Computed values

DFT-r2SCAN gives Mg6MnGa2 [#8] a d ln μ/d ln V of the magnetic moment μ of 0.55 and a hydrostatic bulk modulus of 47.3 GPa. DFT-r2SCAN predicts that GaAsO3 [#54] has a conduction-band effective mass of 0.54 m0. r²SCAN+U gives MnReF6 [#148] an EFG V_zz (Mn) of -0.71 ×10²¹ V/m², a Mn quadrupolar asymmetry parameter η_Q of 0.00, a Mn quadrupolar coupling constant C_Q (absolute value) of 5.63 MHz, a maximum manganese nuclear quadrupole resonance (NQR) frequency of 1.69 MHz, an EFG V_zz (Re) of -1.79 ×10²¹ V/m² and a Re quadrupolar asymmetry parameter η_Q of 0.00. DFT-r2SCAN predicts that MnAu7 [I4/mmm] has an average volume per atom of 17.3 Å³ per atom. DFT-r2SCAN gives ZrPd8Al2 [#71] an interband part of Im ε(ω) at a photon energy of 3 eV of 17 and an interband part of Im ε(ω) at a photon energy of 5 eV of 6.6. DFT-r2SCAN gives IrInSb [F-43m] a free-carrier plasma energy without interband screening of 5.57 eV, an energy of the lowest plasmon mode of 14.01 eV, a plasmonic quality factor −ε_1/ε_2 at 633 nm of 0.11, a solar absorptance of an opaque sample of 42 %, a light transmittance τ_v of a 10 nm layer of 35 % and an absorptive part ε_2 of the interband dielectric function averaged from 800 to 2500 nm of 25. DFT-r2SCAN predicts that VFe2Pt [#123] has an average Bader volume of V of 9.9 Å^3, an average Bader volume of Fe of 11.6 Å^3 and an average Bader volume of Pt of 19.4 Å^3. r²SCAN+U shifted to the HSE06 gap predicts that CsSnMoF6 [#74] has a refractive index n along [100] at λ = 589 nm of 1.74, an index of refraction along b at a wavelength of 589 nm of 1.70 and a n (E ∥ c, λ = 589 nm) of 1.73.